According to PBEsol+DMFT, tetragonal Ca₂CoO₂Cl₂ in I4/mmm has a long-time d-shell moment in the paramagnet (maximum over sites) of 2.814 Bohr magnetons and an instantaneous d-shell moment (maximum over sites) of 2.850 Bohr magnetons.
According to PBEsol+DMFT, trigonal Ta₂VSnSe₈ in P3m1 has a long-time d-shell moment in the paramagnet (maximum over sites) of 1.145 Bohr magnetons, an instantaneous d-shell moment (maximum over sites) of 2.081 Bohr magnetons and a quasi-particle mass in units of the bare band mass of 1.658.
According to PBEsol+DMFT, TiNi3 in I4/mmm has a long-time d-shell moment in the paramagnet (maximum over sites) of 0.090 Bohr magnetons, an instantaneous d-shell moment (maximum over sites) of 1.615 Bohr magnetons and a quasi-particle mass in units of the bare band mass of 1.414.
According to PBEsol+DMFT, tetragonal Zr₂MoSi₂ in P4/mbm has a long-time d-shell moment in the paramagnet (maximum over sites) of 0.038 Bohr magnetons, an instantaneous d-shell moment (maximum over sites) of 1.745 Bohr magnetons and a quasi-particle mass in units of the bare band mass of 1.062.
At the PBEsol+DMFT level, orthorhombic TiAlO₃ in Pnma (-3% strain applied along the [010] axis) shows a long-time d-shell moment in the paramagnet (maximum over sites) of 0.974 Bohr magnetons and an instantaneous d-shell moment (maximum over sites) of 1.324 Bohr magnetons.
At the PBEsol+DMFT level, tetragonal Pd₁₀AlGaAs₂ in I4/mmm shows a long-time d-shell moment in the paramagnet (maximum over sites) of 0.026 Bohr magnetons, an instantaneous d-shell moment (maximum over sites) of 0.741 Bohr magnetons and a quasi-particle mass in units of the bare band mass of 1.032.
At the PBEsol+DMFT level, tetragonal MoCo₂Ni in P4/mmm shows a long-time d-shell moment in the paramagnet (maximum over sites) of 0.166 Bohr magnetons, an instantaneous d-shell moment (maximum over sites) of 1.763 Bohr magnetons and a quasi-particle mass in units of the bare band mass of 1.349.
According to PBEsol+DMFT, monoclinic CrTa₄NbSi₆ in P2/m has a long-time d-shell moment in the paramagnet (maximum over sites) of 2.756 Bohr magnetons and an instantaneous d-shell moment (maximum over sites) of 3.144 Bohr magnetons.